Within HSE, La3YO6 (space group Pm) is found to have a theoretical Eg of 5.34 eV.